First-principles data

At the DFT (r2SCAN) level, Mg5CdO6 (#12) shows a bulk modulus of 161 GPa.